Calculated properties

V_O–W_Hf in m-HfO2 (charge +2, spin 1, on the O site with 3 Hf at a mean 2.08 Å, about C1 symmetry, nucleus: O with 1 W at 2.02 Å and 3 Hf at 2.17 to 2.39 Å, 2.02 Å from the atom with the most spin) was studied in HSE, where its smallest-magnitude principal value of the ¹⁷O hyperfine tensor equals 0.57 MHz, its principal component of A(¹⁷O) with the second-largest magnitude equals 4.47 MHz, its ¹⁷O A-tensor eigenvalue of largest magnitude equals -8.50 MHz and its core contribution to the ¹⁷O Fermi contact term equals 2.37 MHz.
the AlH(CH3)2 adsorbate on the aluminum-terminated (110) face of Al3Ta already covered by 17.2 additional aluminum atoms per square nanometer (1.4 nm² cell) was studied in RPBE//rev-vdW-DF2 (remark: the same calculation in rev-vdW-DF2 missed its lab check on clean surfaces), where its adsorption energy E_ads (negative = bound) equals -0.59 eV and its adsorption energy relative to that on the clean surface (positive = destabilized) equals 0.42 eV.
Within rev-vdW-DF2, the reaction TiCpCl* → Ti(Cp)* + Cl* on Si/Ti-terminated Ti5Si3(0001) (remark: the program warned about an electronic state) is found to have a r(Ti···Cl) of the scissile bond in the transition structure of 2.80 Å, a rigid-slab imaginary frequency at the first-order saddle point, given as a positive number of 34 1/cm, a q_Bader(ads) at the TS of 0.01 e and a ZPVE correction to the forward barrier height of 0.09 eV.
Within r²SCAN, Bi on Ga's site in zinc-blende GaAs (space group F-43m) (net spin 1 μB at charge +1 and 0 μB at charge 0) (remark: such values missed their lab check) is found to have a Franck–Condon energy EFC in final charge state +1, from the ground-state geometry of initial charge state 0 of 0.09 eV, a Huang–Rhys factor S for relaxation in charge state +1 from the geometry of charge state 0 of 4.6, an energy of the effective phonon mode at charge +1, 1D configuration coordinate for the +1/0 transition of 19 meV, a Franck–Condon energy EFC in final charge state 0, from the ground-state geometry of initial charge state +1 of 0.10 eV, a Huang–Rhys factor S for relaxation in charge state 0 from the geometry of charge state +1 of 4.7 and an energy of the effective phonon mode at charge 0, 1D configuration coordinate for the +1/0 transition of 19 meV.
Ni2Si (space group Pnma) (Co2Si-type structure, axes b < a < c, in tension along [001], other stresses relaxed) was studied in r²SCAN, where its strain perpendicular to both the pulling direction and [100] at 1% axial extension equals -0.2 %, its strain perpendicular to both the pulling direction and [100] at 2.5% axial extension equals -0.6 %, its strain perpendicular to both the pulling direction and [100] at 5% axial extension equals -1.5 %, its strain perpendicular to both the pulling direction and [100] at 7.5% axial extension equals -2.3 %, its strain perpendicular to both the pulling direction and [100] at 10% axial extension equals -3.3 % and its strain perpendicular to both the pulling direction and [100] at 12.5% axial extension equals -4.2 %.
the prereaction complex for the ligand exchange SiH2F2(g) + AlH3(g) → SiH3F(g) + AlH2F(g) (singlet) was studied in ωB97X-D3(BJ), where its ΔS(298 K, 1 bar) relative to separated reactants equals -134.0 J/(mol K) and its overall charge on the first reactant's atoms by Hirshfeld (stockholder) partitioning equals 0.11 e.
Within r²SCAN molecular dynamics, the recoil ejection of GeF2 from the surface of germanium (100) (clean p(2×2) asymmetric-dimer starting surface, HF uptake 6.3 nm⁻²) (kick along the outward normal to the group GeF2 as a whole, which has 2 Ge-Ge bonds to the surface and whose Ge lies 3.38 Å below the highest atom, 1.28 nm² cell at 0 K) (remark: not checked against measurements) is found to have a kinetic energy left in the outward centre-of-mass motion of GeF2 once free of the surface, estimated for a recoil of 3.928 eV of 0.07 eV and a kinetic energy left in the outward centre-of-mass motion of GeF2 once free of the surface, estimated for a recoil of 4.144 eV of 0.43 eV.
the elementary step CH2CC* + * → CH2* + C2* on Al-terminated NiAl(100) was studied in optB88-vdW//rev-vdW-DF2 (remark: not checked against measurements), where its reaction energy for separately adsorbed reactants and products equals -0.01 eV.
Within r²SCAN, Na_Ca in fluorite CaF2 (net spin 2 μB at charge +1 and 1 μB at charge 0) (remark: one charge would lose its carrier to a band; from an extrapolated curve; such barriers missed their lab check, and real ones can be far lower) is found to have an Eb,p (classical, CC diagram, q = 0 before capture) of 0.58 eV and an Eb (Marcus), hole capture, q = 0 of 0.59 eV.
An O atom (bonded to 1 In, 1 Ga and 2 Zn; 2.82 Å from the defect) (the higher in shift of 2 such) at an O vacancy with one H 3.7 Å away (charge -1; as H on metal; the missing O was bonded to 1 In, 1 Ga and 2 Zn; the metals nearest to the vacant site are Ga at 1.2 Å, Ga at 1.7 Å, Ga at 2.8 Å, Zn at 3.0 Å and In at 3.3 Å) in amorphous InGaZnO4 quenched at 3 K/ps was studied in r²SCAN (remark: not checked against measurements; a learned potential made the glass; it may ionize in a larger cell; metals trap two of the electrons, and in HSE06 such forms are almost never as stable as charge +1; without the cell's charged background, about 0.2 eV higher per unit of positive charge; with the core hole its sign may differ), where its initial-state oxygen 1s core-electron binding energy minus its mean value in the film without defects equals 0.02 eV and its initial-state O 1s core-level binding energy shift relative to the same atom in the defect-free structure equals -0.44 eV.
the aqueous cleavage of the Si-C bond of SiF3-C6H5 (a cluster model of a low-k film, as made or after a plasma) by OH⁻ (3 further explicit waters, etchant at 1 mol/L, associative path) was studied in ωB97M-V/SMD//B3LYP-D4 (remark: this method missed its lab check; no saddle was found, so a constrained structure stands in for it), where its E_elec rel. to isolated reactants (TS1, Si-O formation/H transfer) equals -27.1 kJ/mol.
Within binary-encounter-Bethe (BEB) theory on G0W0 levels//ωB97X-D3(BJ), gaseous V(NEtMe)3 (name: tris(ethylmethylamido)vanadium) (remark: not checked against measurements; G0W0's first level is far from the vertical ionization energy) is found to have a Maxwellian electron-impact ionization rate coefficient at Te = 2 eV of 1.9e-15 m³/s, a Maxwellian electron-impact ionization rate coefficient at Te = 3 eV of 1.1e-14 m³/s, a Maxwellian electron-impact ionization rate coefficient at Te = 5 eV of 6.2e-14 m³/s and a Maxwellian electron-impact ionization rate coefficient at Te = 10 eV of 2.9e-13 m³/s.
Within r²SCAN, an In atom (bonded to 6 O at 2.07 to 2.53 Å) in a-InGaO (In:Ga = 1:1) (defect-free, quenched sample 7) (remark: such values missed their lab check, which had only other elements; a learned potential made the glass) is found to have a ¹¹⁵In quadrupolar coupling constant C_Q of 285 MHz and an electric-field-gradient (EFG) asymmetry η of 0.63.
Within r²SCAN, P bound to the Al vacancy in Ni2Al3 (space group P-3m1) (the lowest of the inequivalent Al sites, P next to 5 Ni and 6 Al) is found to have a P Bader charge of -0.78 e and a Bader atomic volume of phosphorus of 18.7 Å3.
the aqueous oxidation of the Si-H bond of Si(OH)-H on an edge of a ten-atom cage cut from silicon and capped with H, as on a (100) face (a cluster model of silicon) by ClO⁻ (3 further explicit waters, etchant at 1 mol/L, multistep oxidation) was studied in PBE0-D3(BJ)/SMD//B3LYP-D4 (remark: this method missed its lab check), where its ΔGRC relative to isolated reactants (T = 25 °C) equals 14.4 kJ/mol, its ΔG‡(TS1) vs. separated reactants (Si–O formation, 25 °C) equals 37.9 kJ/mol, its Gibbs energy of the addition intermediate at 25 °C measured from the isolated reactants equals 33.8 kJ/mol, its Gibbs energy of the second transition state relative to the separated reactants, H–O forms, Si–H breaks and O–Cl breaks, 25 °C equals 50.2 kJ/mol and its G_rel of the product complex (25 °C, reference: infinitely separated reactants) equals -400.1 kJ/mol.
Within PBEsol on HSE06 geometries, Tc_Mg in MgO (charge 0, spin 1/2, about D4h symmetry, nucleus: Tc with 6 O at 2.15 to 2.21 Å, part of the defect and with the most spin) (remark: transition-metal guests' couplings missed their lab check; the orbital term is left out, and may be large) is found to have an isotropic ⁹⁹Tc hyperfine coupling a of -246 MHz and a ⁹⁹Tc dipolar hyperfine constant b (A∥ = a + 2b) of -129 MHz.
Within ωB97M-V/SMD//B3LYP-D4, the fourth intermediate in the aqueous cleavage of the Si-N bond of Si(OSiH3)(NH2)2-NHSiH3 (a cluster model of silicon oxynitride) by HF with H3PO4 (3 further explicit waters, etchant at 1 mol/L, its parts already together, associative path; at this point: adduct) is found to have a Si-N Wiberg bond order (bond to the leaving group) of 0.46, an IAO-derived charge of the silicon center of 1.80 e, an IAO partial charge of the leaving nitrogen atom of -0.92 e and a Wiberg bond order (WBO) of the new silicon–fluorine bond of 0.50.
an O vacancy with added S near the interface of amorphous HfO2 on amorphous InGa3Zn2O8 (0.7 Å into the amorphous InGa3Zn2O8 from interface 1) was studied in HISS (remark: one site in one model; a nearby site is lower; a lower state of another sort isn't counted; a lower structure may be missing; includes a wider rearrangement of the stack; an unsure charge correction; not checked against measurements), where its E_bind of S (isolated-atom reference, positive = stable against loss of the atom), EF at the amorphous InGa3Zn2O8 VBM equals 15.31 eV and its sulfur binding energy (positive when bound, relative to the free atom) for a midgap Fermi level in amorphous InGa3Zn2O8 equals 7.69 eV.
Within DD-PBE0 on r²SCAN geometries, an added cobalt atom in sp²-hybridized amorphous BN (mean over cells' lowest sites) (remark: not checked against measurements; the glass is a bond-switching model; charge or spin leaves the guest in some cells) is found to have a transition level ε(+2/+1) measured from the VBM of 1.91 eV.
Within r²SCAN+rVV10, a surface Co atom (bonded to 9 Co, and to Ga of the adsorbate; 0.2 Å above the adsorbate-free surface's top heavy atom; one of 3 alike) beside intact adsorbed GaEt3 on clean Co(0001) surface (coverage 1.19 per nm²) (remark: at best metastable, as a reacted form is lower) is found to have a shortest Co–Co bond of 2.46 Å, a maximum Co–Co bond length of 2.54 Å and a r(Co_surf–Ga_ads) of 2.56 Å.
La on Al's site next to Y on Al's site in alpha-Al2O3 (space group R-3c) (charge -1, spin 1/2, about C1 symmetry, nucleus: O with 3 Al at 1.78 to 1.97 Å and 1 La at 2.18 Å, 3.19 Å from the atom with the most spin) was studied in HSE, where its isotropic part of the ¹⁷O hyperfine tensor equals -60.4 MHz, its anisotropic ¹⁷O hyperfine coupling constant b (A∥ = a + 2b) equals -7.14 MHz, its ¹⁷O NQCC equals 3.61 MHz, its EFG asymmetry (Vxx − Vyy)/Vzz equals 0.89, its Voronoi spin population of the atom equals 0.109 electrons and its s-orbital spin population in the atom's PAW sphere equals 0.006 electrons.
Within HSE, Ni_Sn in cassiterite (SnO2) (charge -1, spin 3/2, about D2h symmetry, nucleus: O with 3 Sn at 2.06 to 2.07 Å, 4.65 Å from the atom with the most spin, mean of 2 alike) (remark: the ground state is unsure) is found to have an isotropic part of the ¹⁷O hyperfine tensor of -1.95 MHz, an anisotropic ¹⁷O hyperfine coupling constant b (A∥ = a + 2b) of -0.55 MHz, a ¹⁷O NQCC of 6.67 MHz, an EFG asymmetry (Vxx − Vyy)/Vzz of 0.21, a Voronoi spin population of the atom of 0.008 electrons and a s-orbital spin population in the atom's PAW sphere of 0.001 electrons.
Within HSE06-D3//r²SCAN+rVV10, AlMe2(OiPr) adsorbed on fluorinated rutile TiO2(110), with 5.2 terminal F and 5.2 bridging F per nm² (coverage 0.87 per nm², reacted: split into AlC3H7O (on F and O) and C2H6 (unbound), 2 Al-C bonds opened and 1 C-C bond formed) (remark: not checked against measurements; electrons probably enter the slab's conduction band, so it's sensitive to the cell and method; depends on the slab's thickness; counts from the monomer, though the vapour can be largely dimers; the surface is metastable, as it has a lower form; other products may be lower) is found to have a ΔE_ads, reactive, from the gas phase (exothermic < 0) of -4.28 eV.
Interstitial P in rhombohedral Bi2Se3 (space group R-3m) (in the growth that favours it most, with chemical potentials relative to the elements of 0 eV for P) was studied in r²SCAN+rVV10 with HSE06 band edges (remark: a lower state may be missing; an unsure finite-size correction; not checked against measurements), where its E_f(q = +5, EF = E_VBM) equals 0.05 eV.